Calculated properties

compound & symmetry & case & functional & remark & result \\
\hline
HfSnO$_4$ & P2$_1$/m & - & DFT (PBEsol) & - & mean atomic volume 11.5 Å^3/atom \\
ordered TiGe$_{0.5}$Si$_{1.5}$(100) & C2 & 4.2 Å thin film & DFT (PBEsol) & - & ⟨d$_{NN}$⟩ 2.461 Å; separation of the film's two opposite outermost atomic planes 2.446 Å; shortest nearest-neighbor distance 2.406 Å \\
NiPtAl$_{14}$ & Cmmm & - & PBE+rVV10L & doubtful: it includes the strain energy of another functional's geometry & ΔE$_f$ -0.19 eV per atom \\
rock-salt lutetium bismuthide & Fm-3m & - & WC & - & mean density of states in a window of roughly ±0.2 eV centred on E$_F$ 0.151 states/eV per atom; Fermi velocity averaged over the Fermi surface 7.851 10⁵ m/s \\
cubic scandium nitride(110) & - & 12.7 Å thin film & DFT-LDA & - & VBM depth below vacuum 3.60 eV \\
zirconium diselenide (ZrSe$_2$) & - & two-dimensional crystal & DFT (r2SCAN) & - & maximum phonon frequency at Γ (simulation cell) 260.2 cm⁻¹ \\
ordered Hf$_{0.5}$Zr$_{0.5}$C & R-3m & point defect $\mathrm{V_{C}}^{0}$, 28-atom supercell, elemental reference states & DFT (PBEsol) & - & defect formation enthalpy ΔH$_f$ 1.31 eV \\
Ti$_3$NbB$_4$ & Pm & point defect $\mathrm{V_{B}}^{0}$ (site 1 of 4), 32-atom supercell, -2.4% in-plane biaxial strain, (010)-oriented in the ordered crystal's frame & AM05 & - & mean density of states in a window of roughly ±0.4 eV centred on E$_F$ 0.513 states/eV per atom \\